DFT results

HISS predicts that missing O atom near the interface of amorphous HfO₂ with amorphous Al₂O₃ (3.0 Å into the amorphous HfO2 from interface 2, at a site bonded to 2 Hf) (remark: one site in one model; the same calculation in HSE06 missed its lab check) has a +1/0 trap level above the valence band edge of amorphous HfO₂ of 4.82 eV. rev-vdW-DF2//r2SCAN+rVV10 predicts that the reaction O-[C4H12NSi]* + Hf(OtBu)4 → O-Hf(OtBu)3* + [C4H12NSi]OtBu (Hf(OtBu)4 = tetrakis(tert-butoxo)hafnium) at a full inhibitor layer of bis(dimethylamino)dimethylsilane (bound by SiMe2(NMe2)2 + H* → SiC4H12N* + C2H7N; 2.1 per nm²) on a-SiO₂ (4.1 OH/nm²) (1.45 nm² cell) (remark: not checked against measurements; one patch of a glass that a learned potential made; the slab has a lower form) has a transition-state energy relative to the separated reactants of 2.35 eV, an energy change of reaction from isolated reactants to adsorbed products of 1.76 eV and a reaction energy to the fully separated products, referenced to the separated reactants of 0.31 eV.